Compound, Case, Method, Remark, Result
"vacancy on an O site with F incorporated, near the interface of SiO2 on Si(001) (structure model 3)", 0.3 Å into the Si from interface 1, DFT-r2SCAN, one site in one model; the same calculation in HSE06 missed its lab check, "Et − Ev (+1/-1), Si 0.68 eV"
O vacancy near the interface of Hf0.5Zr0.5O2/SiO2 on Si(001), "0.1 Å into the amorphous SiO2 from interface 2, the first interface of SiO2 with Hf0.5Zr0.5O2, at a site bonded to 1 Hf + 1 Si + 1 Zr", DFT-r2SCAN, one site in one model; the same calculation in HSE06 missed its lab check, "Et − Ev (+1/0), Si 0.74 eV"
O vacancy with added 2 H near the interface of La-doped HfO2/SiO2 on Si(001), "0.2 Å into the amorphous HfO2 from interface 2, the first interface of SiO2 with HfO2", DFT-HSE06, one site in one model; one charge is only metastable; this method missed its lab check, "Et − Ev (+2/+1), Si 2.15 eV; Et − Ev (+1/0), Si -0.22 eV"
oxygen vacancy near the Si4O5N2/Si(001) interface, "4.8 Å into the amorphous Si4O5N2 from interface 2, at a site bonded to 2 Si", HISS, one site in one model; one charge is only metastable; its rebonding leaves an atom further out short of a bond; not converged with the cell's size; the same calculation in HSE06 missed its lab check, "Et − Ev (+2/0), Si -0.03 eV"
P replacing Si near the interface of HfO2 on Si(001), "0.4 Å into the Si from interface 1, the upper (001) face of Si against HfO2", DFT-r2SCAN, one site in one model; includes a wider rearrangement of the stack; the same calculation in HSE06 missed its lab check, "Et − Ev (+1/-1), Si 0.61 eV"
an N vacancy with added F near the interface of Si3N4 on Si(001), 3.7 Å into the amorphous Si3N4 from interface 1, HISS, one site in one model; the same calculation in HSE06 missed its lab check, "Et − Ev (+2/0), Si 0.40 eV"
interstitial H near the interfaces of the ZrO2/SiO2 stack on Si(001), "0.3 Å into the amorphous SiO2 from interface 4, the lower (001) face of Si against SiO2, bonded to 1 O at charge +1, bonded to 1 Si at charge -1", HISS, one site in one model; its depth differs with its charge; the same calculation in HSE06 missed its lab check, "Et − Ev (+1/-1), Si 0.71 eV"
Si vacancy near the Si2N2O/Si(001) interface, "5.2 Å into the Si from interface 1, at a site bonded to 4 Si", DFT-HSE06, one site in one model; one charge is only metastable; this method missed its lab check, "Et − Ev (+2/0), Si -0.19 eV; (+2/0) charge transition level below the CBM of Si 1.31 eV; Fermi level above the amorphous Si2N2O VBM at which charge states +2 and 0 have equal formation energy 1.30 eV; conduction band minimum of amorphous Si2N2O minus the (+2/0) charge transition level 3.71 eV"
Si vacancy near the Al2O3/Si(001) interface, "0.4 Å into the Si from interface 2, the lower (001) face of Si against Al2O3, at a site bonded to 2 O + 2 Si", HISS, one site in one model; includes a wider rearrangement of the stack; the carrier is trapped on other atoms nearby; its rebonding leaves an atom further out short of a bond; not converged with the cell's size; the same calculation in HSE06 missed its lab check, "Et − Ev (+1/0), Si 0.02 eV"
vacancy on a Si site near the interface of pseudomorphic Si on Si0.75Ge0.25(001), "2.0 Å into the Si from interface 1, at a site bonded to 4 Si", DFT-HSE06, one site in one model; one charge is only metastable; a nearby site is lower; a lower state of another sort isn't counted; this method missed its lab check, "Et − Ev (+1/0), Si 0.10 eV; (+1/0) charge transition level below the CBM of Si 0.88 eV"
O vacancy near the interface of Al2O3/SiO2 on Si(001), "1.4 Å into the amorphous SiO2 from interface 4, the lower (001) face of Si against SiO2, at a site bonded to 2 Si", DFT-HSE06, one site in one model; one charge is only metastable; includes a wider rearrangement of the stack; this method missed its lab check, "Et − Ev (+2/0), Si -0.16 eV; (+2/0) charge transition level below the CBM of Si 1.28 eV; Fermi level above the amorphous Al2O3 VBM at which charge states +2 and 0 have equal formation energy 3.01 eV; conduction band minimum of amorphous Al2O3 minus the (+2/0) charge transition level 2.43 eV; Fermi level above the amorphous SiO2 VBM at which charge states +2 and 0 have equal formation energy 3.50 eV; conduction band minimum of amorphous SiO2 minus the (+2/0) charge transition level 3.98 eV"